First-principles data

At the r2SCAN meta-GGA level, the He–vacancy complex in Mo (Im-3m, no. 229) (He next to 14 Mo) shows a He vibrational energy ħω (lowest of three modes, frozen host lattice) of 50 meV, an energy quantum of the second-highest of the three localised helium vibrations with the host held fixed of 50 meV and a vibrational quantum hν of He in a rigid host (stiffest of three modes) of 50 meV.